First-principles data

elpasolite-type NaK2GaF6 | DFT (PBEsol) | formation enthalpy -2.84 eV per atom
Ba2La4SO7 [No. 160] | DFT (r2SCAN) | density 5.338 g cm⁻³ | nearest-neighbor distance averaged over all atoms 2.482 angstrom | unit-cell parameter a 7.566 angstrom | cell parameter along the c axis 18.34 angstrom | average distance between O and its 4 nearest neighbours 2.499 angstrom | average distance between S and its 4 nearest neighbours 2.876 angstrom
Ir2RhCo2 [Cmcm] | optB88-vdW (remark: doubtful: it includes the strain energy of another functional's geometry) | E_mix (ref. Rh3Co2 and Ir3Co2, both I4/mmm) -10.01 meV per atom
InBiO2 [P63/mmc] | LDA (VWN) | N(E) within ~0.2 eV of EF 0.144 states/eV per atom